{"compound": "aqueous cleavage of the Ge-O bond of Ge(GeH3)3-OGeH3 (a cluster model of germanium's native oxide) by HF with H3O⁺", "system": "associative route in 1 M pre-associated etchant with 3 extra explicit solvent waters", "method": "r2SCAN-D4/SMD//B3LYP-D4", "remark": "this method missed its lab check; no saddle was found, so a constrained structure stands in for it", "ΔG_TS2 relative to the free reactants (Ge-O breaking, T = 25 °C) [kJ/mol]": 12.8}
{"compound": "SiF2–NH linkage (Si–N) in the cyclic silicon nitride cluster SiF2NH(SiH2NH) cleaved by HF together with H3O⁺ in aqueous solution", "system": "associative route in 1 M pre-associated etchant with 3 extra explicit solvent waters", "method": "ωB97M-V/SMD//B3LYP-D4", "remark": "this method missed its lab check; in ωB97M-V/SMD it lies below a neighboring minimum, so is no barrier from that side; a structure keeps a stray imaginary mode", "ΔG_TS2 relative to the free reactants (Si-N breaking, T = 25 °C) [kJ/mol]": -85.4}
{"compound": "the aqueous cleavage of the Ge-Ge bond of Ge(OH)-Ge at a corner of a ten-atom cage cut from germanium and capped with H, as on a (111) face (a cluster model of germanium) by HF2⁻", "system": "3 further explicit waters, etchant at 1 mol/L, associative path", "method": "r2SCAN-D4/SMD//B3LYP-D4", "remark": "this method missed its lab check; no saddle was found, so a constrained structure stands in for it", "ΔG‡ measured from the separated reactants at 25 °C (TS2: Ge–Ge scission and H transfer) [kJ/mol]": 111.8}
{"compound": "Si-O acid hydrolysis step in wet etching of Sn silicate with aqueous H3O⁺ (cluster model SiF3-OSn(OH)3)", "system": "3 added explicit waters, c(etchant) = 1 mol/L, along the associative path", "method": "ωB97M-V/SMD//B3LYP-D4", "remark": "this method missed its lab check; a structure keeps a stray imaginary mode; includes the metal's uptake of water; the metal may hold too few waters; forms with a further bridge, which can be much lower, were left out", "ΔG(separated reactants → TS2) at 25 °C with 2 H transfers in TS2 [kJ/mol]": 6.1}
{"compound": "aqueous cleavage of the Si-Si bond of SiF-Si at a corner of a ten-atom cage cut from silicon and capped with H, as on a (111) face (a cluster model of silicon) by acid hydrolysis with H3O⁺", "system": "3 added explicit waters, c(etchant) = 1 mol/L, along the associative path", "method": "ωB97M-V/C-PCM//B3LYP-D4", "remark": "this method missed its lab check; no saddle was found, so a constrained structure stands in for it; probably too high, as the hydronium must stay beside the bond", "ΔG‡ measured from the separated reactants at 25 °C (TS2: Si–Si scission and H transfer) [kJ/mol]": 192.0}
{"compound": "Ge-Ge bond breaking by HF in aqueous germanium etching (cluster model Ge(GeH3)(OH)2-GeH3)", "system": "with 2 extra water molecules treated explicitly, 1 mol L⁻¹ etchant, direct pathway involving no adduct", "method": "LC-ωPBE-D3(BJ)/SMD//B3LYP-D4", "remark": "this method missed its lab check; in ωB97M-V/SMD it lies below a neighboring minimum, so is no barrier from that side", "Gibbs free energy of the second transition state (H transfer) relative to the separated reactants at 25 °C [kJ/mol]": 138.3}
{"compound": "the aqueous cleavage of the Ta-O bond of TaO(OH)2-OTaO(OH)2 (a cluster model of Ta2O5) by two HF", "system": "3 further explicit waters, etchant at 1 mol/L, its parts already together, a path on which the metal first binds the new group", "method": "PBE0-D3(BJ)/SMD//B3LYP-D4", "remark": "this method missed its lab check; includes the metal's uptake of water; the metal may hold too few waters; forms with a further bridge, which can be much lower, were left out", "G_rel of the second TS (H transfer and Ta–F bond formation, 25 °C, zero at the isolated reactants) [kJ/mol]": -80.8, "relative free energy of the bond-intact second intermediate bearing a new non-aqua ligand on the metal (25 °C, sum of isolated reactants set to zero) [kJ/mol]": -141.0}
{"compound": "scission of the Si-O bond of Si(CH2CH2CF3)(CH3)2-OSiH3 by acid hydrolysis with H3O⁺ in aqueous medium, with Si(CH2CH2CF3)(CH3)2-OSiH3 a cluster model of a silylated oxide or low-k film", "system": "3 added explicit waters, c(etchant) = 1 mol/L, along the associative path", "method": "r2SCAN-D4/SMD//B3LYP-D4", "remark": "this method missed its lab check; in ωB97M-V/SMD it lies below a neighboring minimum, so is no barrier from that side; probably too high, as the hydronium must stay beside the bond", "ΔG_TS2 relative to the free reactants (Si-O breaking, T = 25 °C) [kJ/mol]": 100.2}